DFT results

Q: What does ωB97X-D3(BJ) give for the gas-phase addition WO2Cl2 + HBr → WO(OH)BrCl2?
A: The separation in the product of the hydrogen and bromine atoms whose bond was cleaved is 3.11 angstrom, the MBO of the broken H–Br bond in the product is 0.00, the r(W–Br) for the bond formed in the product is 2.46 angstrom, the W-Br Mayer BO (bond formed, product) is 1.00, the r(H–O) for the bond formed in the product is 0.96 angstrom and the H-O Mayer BO (bond formed, product) is 0.93.

Q: What does ωB97X-D3(BJ) give for the reactant complex of the gas-phase protolysis BBr3 + H2O2 → BBr2OOH + HBr (singlet)?
A: The distance between the H and Br atoms that become bonded in the reaction is 2.32 angstrom and the MBO of the H–Br bond that forms in the reaction is 0.10.